{"compound": "Si₅C₃Ge₂", "space_group": "C2", "method": "PET-MAD-S 1.6 (machine-learned potential)", "modulus of rigidity (Hill average) [GPa]": 106.6, "VRH Young's modulus [GPa]": 255.2, "Poisson's ratio from the Hill-averaged bulk and shear moduli": 0.197, "Vickers hardness (empirical model) [GPa]": 16.10, "v_L (polycrystal) [km s⁻¹]": 8.559, "transverse wave speed c_T in a polycrystalline solid [km s⁻¹]": 5.258}
{"compound": "RhCo", "space_group": "C2/m", "method": "MACE-MPA-0 (machine-learned potential)", "modulus of rigidity (Hill average) [GPa]": 103.2, "VRH Young's modulus [GPa]": 268.0, "Poisson's ratio from the Hill-averaged bulk and shear moduli": 0.299, "v_L (polycrystal) [km s⁻¹]": 5.845, "transverse wave speed c_T in a polycrystalline solid [km s⁻¹]": 3.129, "Debye characteristic temperature from elastic data [K]": 445.3}
{"compound": "Ga₂AlP₃O₁₂", "space_group": "C2", "method": "SevenNet-0 (machine-learned potential)", "modulus of rigidity (Hill average) [GPa]": 28.35, "VRH Young's modulus [GPa]": 66.13, "maximum zone-centre vibrational frequency of the computational cell [cm^-1]": 1158, "E_mix (ref. GaPO₄ and AlPO₄, both P3121) [meV atom⁻¹]": 0.530, "Poisson's ratio from the Hill-averaged bulk and shear moduli": 0.166, "v_L (polycrystal) [km s⁻¹]": 4.826}
{"compound": "zincblende SiGe", "method": "PET-OMAD-S (machine-learned potential)", "modulus of rigidity (Hill average) [GPa]": 46.46, "VRH Young's modulus [GPa]": 115.9, "alloy formation energy referenced to the Fd-3m phases of silicon and germanium [meV atom⁻¹]": 11.05, "Poisson's ratio from the Hill-averaged bulk and shear moduli": 0.248, "v_L (polycrystal) [km s⁻¹]": 5.928, "transverse wave speed c_T in a polycrystalline solid [km s⁻¹]": 3.432}
{"compound": "Sc₂Ge₂Te₅", "space_group": "P-3m1", "method": "rev-vdW-DF2", "modulus of rigidity (Hill average) [GPa]": 22.01, "VRH Young's modulus [GPa]": 54.50, "second-order elastic constant C11 [GPa]": 77.40, "second-order elastic constant C12 [GPa]": 18.79}
{"compound": "Al₃N₂P", "space_group": "Imm2", "method": "MACE-MPA-0+D3(BJ) (machine-learned potential)", "modulus of rigidity (Hill average) [GPa]": 73.13, "VRH Young's modulus [GPa]": 189.4, "Poisson's ratio from the Hill-averaged bulk and shear moduli": 0.295, "Vickers hardness (empirical model) [GPa]": 11.04, "v_L (polycrystal) [km s⁻¹]": 9.146, "transverse wave speed c_T in a polycrystalline solid [km s⁻¹]": 4.935}
{"compound": "Zr₂Hf₂Si₄SeS₃", "space_group": "I4mm", "method": "PET-OMAD-S (machine-learned potential)", "modulus of rigidity (Hill average) [GPa]": 82.89, "VRH Young's modulus [GPa]": 205.2, "maximum zone-centre vibrational frequency of the computational cell [cm^-1]": 389.5, "E_mix (ref. HfZrSi₂S₂ and HfZrSi₂Se₂, both P4mm) [meV atom⁻¹]": 10.09, "Poisson's ratio from the Hill-averaged bulk and shear moduli": 0.238, "v_L (polycrystal) [km s⁻¹]": 5.937}
{"compound": "fcc Pd", "method": "SevenNet-l3i5 (machine-learned potential)", "modulus of rigidity (Hill average) [GPa]": 53.12, "VRH Young's modulus [GPa]": 144.0, "second-order elastic constant C11 [GPa]": 204.0, "second-order elastic constant C12 [GPa]": 147.3, "second-order elastic constant C44 [GPa]": 80.80, "Poisson's ratio from the Hill-averaged bulk and shear moduli": 0.355, "lab value": "shear modulus = 43 GPa (polycrystal), Young's modulus = 121 GPa (fcc, 293 K, dynamic), C11 = 227.1 GPa (fcc, 298 K), C12 = 176.1 GPa (0 K, adiabatic), C44 = 71 GPa (single crystal), Poisson's ratio = 0.375"}
{"compound": "SnGe₂SiO₈", "space_group": "Imm2", "method": "MACE-MPA-0 (machine-learned potential)", "modulus of rigidity (Hill average) [GPa]": 121.5, "VRH Young's modulus [GPa]": 305.9, "Poisson's ratio from the Hill-averaged bulk and shear moduli": 0.259, "v_L (polycrystal) [km s⁻¹]": 8.008, "transverse wave speed c_T in a polycrystalline solid [km s⁻¹]": 4.569, "Debye characteristic temperature from elastic data [K]": 702.0}
{"compound": "TiSrBaO₄", "space_group": "I4mm", "method": "DFT (PBEsol)", "modulus of rigidity (Hill average) [GPa]": 63.72, "VRH Young's modulus [GPa]": 163.2, "second-order elastic constant C11 [GPa]": 235.4, "second-order elastic constant C12 [GPa]": 75.25, "second-order elastic constant C13 [GPa]": 74.39}
{"compound": "Ca2NbTiO6", "space_group": "P4/mmm", "method": "SevenNet-l3i5 (machine-learned potential)", "modulus of rigidity (Hill average) [GPa]": 72.84, "VRH Young's modulus [GPa]": 191.8, "second-order elastic constant C11 [GPa]": 265.8, "second-order elastic constant C12 [GPa]": 159.3, "second-order elastic constant C13 [GPa]": 96.38, "second-order elastic constant C33 [GPa]": 331.1}
{"compound": "Ni₅Cu₃", "space_group": "I4/mmm", "method": "SevenNet-l3i5 (machine-learned potential)", "modulus of rigidity (Hill average) [GPa]": 64.38, "VRH Young's modulus [GPa]": 171.6, "second-order elastic constant C11 [GPa]": 290.2, "second-order elastic constant C12 [GPa]": 76.16, "second-order elastic constant C13 [GPa]": 148.4, "second-order elastic constant C33 [GPa]": 214.9}
{"compound": "LuY₃O₆", "space_group": "Cm", "method": "MACE-MPA-0 (machine-learned potential)", "modulus of rigidity (Hill average) [GPa]": 42.47, "VRH Young's modulus [GPa]": 116.3, "maximum zone-centre vibrational frequency of the computational cell [cm^-1]": 575.9, "Poisson's ratio from the Hill-averaged bulk and shear moduli": 0.369, "v_L (polycrystal) [km s⁻¹]": 5.581, "transverse wave speed c_T in a polycrystalline solid [km s⁻¹]": 2.541}
{"compound": "PbSn2SSe2", "space_group": "P3m1", "method": "MACE-MPA-0 (machine-learned potential)", "modulus of rigidity (Hill average) [GPa]": 18.79, "VRH Young's modulus [GPa]": 49.54, "second-order elastic constant C11 [GPa]": 70.69, "second-order elastic constant C12 [GPa]": 29.66, "second-order elastic constant C13 [GPa]": 37.61, "second-order elastic constant C33 [GPa]": 58.37}
{"compound": "Ta₂ZrSi₉C₁₂", "space_group": "P31m", "method": "SevenNet-l3i5 (machine-learned potential)", "modulus of rigidity (Hill average) [GPa]": 89.32, "VRH Young's modulus [GPa]": 232.0, "maximum zone-centre vibrational frequency of the computational cell [cm^-1]": 821.0, "E_mix (ref. TaSi₃C₄ and ZrSi₃C₄, both P3m1) [meV atom⁻¹]": -20.84, "Poisson's ratio from the Hill-averaged bulk and shear moduli": 0.299, "v_L (polycrystal) [km s⁻¹]": 7.827}
{"compound": "In₃AlP₂AsSb", "space_group": "Cm", "method": "PET-OMAD-S (machine-learned potential)", "modulus of rigidity (Hill average) [GPa]": 26.13, "VRH Young's modulus [GPa]": 68.06, "maximum zone-centre vibrational frequency of the computational cell [cm^-1]": 396.9, "E_mix (ref. In₄P₂AsSb and Al₄P₂AsSb, both Pm) [meV atom⁻¹]": 8.674, "Poisson's ratio from the Hill-averaged bulk and shear moduli": 0.302, "Vickers hardness (empirical model) [GPa]": 3.946}